Within r2SCAN+SOC, the (100) surface of BaAuSn (space group Imm2) (9.9 Å film) (remark: doubtful: it includes the strain energy of another functional's geometry) is found to have a surface energy of 0.71 J/m².
Within PET-OMat-S (machine-learned potential), the (11-20) surface of W4Mo3 (space group R3m) (11.1 Å film) is found to have a surface energy of 3.04 J/m².
The (110) face of RuIrCuAl intermetallic (space group P4mm) (4.0 Å film) was studied in vdW-DF3-opt1 (remark: doubtful: it includes the strain energy of another functional's geometry), where its surface energy equals 2.30 J/m².
The (010) face of cadmium mercury sulfide (CdHg₂S₃) (space group Imm2) (12.4 Å film) was studied in Stillinger-Weber (force field), where its surface energy equals 0.66 J/m².
Within r2SCAN, the Li₂AcBS₄ (100) surface (space group I4̄2m) (9.5 Å film) is found to have a surface energy of 0.77 J/m².
The (001) surface of HfPtGe (space group Pnma) (15.3 Å film) was studied in HISS+SOC, where its surface energy equals 2.43 J/m².
the Pb₃Sn₂S₃Se₂ (110) surface (space group I4mm) (5.9 Å film) was studied in HSE06, where its surface energy equals 0.04 J/m².
Within HSE12, the (100) face of yttrium scandium indium nitride (Y₃Sc₂InN₆) (space group C2/m) (15.0 Å film) (remark: doubtful: it includes the strain energy of another functional's geometry) is found to have a surface energy of 2.61 J/m².
Within MACE-MPA-0 (machine-learned potential), the (100) surface of Ag2Al2SSe3 (space group C2) (10.8 Å film) is found to have a surface energy of 0.62 J/m².
the Ag₂HgSiSe₄ (100) surface (space group I4̄2m) (14.6 Å film) was studied in PBEsol, where its surface energy equals 0.41 J/m².
Within HSE06, the (110) face of francium indium oxide (FrInO₂) (space group I4̄2d) (11.2 Å film) is found to have a surface energy of 0.67 J/m².
Within PET-OMAD-S (machine-learned potential), the (001) face of titanium tungsten silicide (TiWSi) (space group Pnma) (8.0 Å film) is found to have a surface energy of 2.66 J/m².
The (100) face of SrMgAgSn₂ intermetallic (space group I4̄m2) (13.8 Å film) was studied in BEEF-vdW (remark: doubtful: it includes the strain energy of another functional's geometry), where its surface energy equals 0.73 J/m².
Within PBEsol, the (110) face of Fe₅Co₄ intermetallic (space group I4/mmm) (11.9 Å film) is found to have a surface energy of 2.72 J/m².
Within HISS, the (101) face of HfTiCu intermetallic (space group P4/mmm) (11.7 Å film) (remark: doubtful: it includes the strain energy of another functional's geometry) is found to have a surface energy of 2.39 J/m².
Within PBEsol, the (110) face of chromium carbide (Cr₃C₂) (space group Cmcm) (8.0 Å film) is found to have a surface energy of 3.37 J/m².
Within HSE06, the (001) face of titanium germanide (TiGe) (space group Cmcm) (5.5 Å film) (remark: doubtful: it includes the strain energy of another functional's geometry) is found to have a surface energy of 1.54 J/m².
Within LDA, the (001) face of powellite (CaMoO₄) (11.3 Å film) is found to have a surface energy of 0.73 J/m².
The (110) face of Fe₂Ir₅Ni₂ intermetallic (space group C2/m) (10.6 Å film) was studied in OFR2 (remark: not the ground state; doubtful: it includes the strain energy of another functional's geometry), where its surface energy equals 2.92 J/m².
the ordered Mg₀.₂Cd₀.₈Se (010) surface (space group Cm) (8.6 Å film) was studied in HSE12s (remark: doubtful: it includes the strain energy of another functional's geometry), where its surface energy equals 0.36 J/m².
The (100) face of magnesium lead selenide (Mg₃Pb₄Se₇) (space group C2/m) (8.3 Å film) was studied in r2SCAN, where its surface energy equals 0.35 J/m².
Within PBEsol, the (101̄0) face of Pt₂PdSn₆ intermetallic (space group P3̄m1) (15.7 Å film) is found to have a surface energy of 0.88 J/m².
Within HSE06, the Cu3Au-type MgPt₃ (111) surface (4.5 Å film) (remark: doubtful: it includes the strain energy of another functional's geometry) is found to have a surface energy of 1.68 J/m².
Within HISS, the (010) face of Ta₂Nb₇ intermetallic (space group C2/m) (9.3 Å film) (remark: doubtful: it includes the strain energy of another functional's geometry) is found to have a surface energy of 2.46 J/m².